Calculated properties

Q: What does r2SCAN ΔSCF on r2SCAN+rVV10 geometries give for a Sb atom (in C2H7NOSb; bonded to O and N, and to O of the surface) of the adsorbed product of the step O-Sb(NMe2)2* + H2O → O-Sb(NMe2)(OH)* + HNMe2 (earlier: Sb(NMe2)3 binds at O-H and loses NMe2 as HNMe2) on α-cristobalite SiO2(101) with 4.9 single silanols per nm² (coverage 0.61 per nm²) (remark: its lab check passed, but had no case like this; its calibration, in a metal, may not carry over; the product may have lower forms; less sure, as electrons probably drifted into a level that the hole pulls down)?
A: The BE(Sb 3d5/2) relative to E_vac of the surface prior to adsorption (single-line experimental calibration) is 536.56 eV.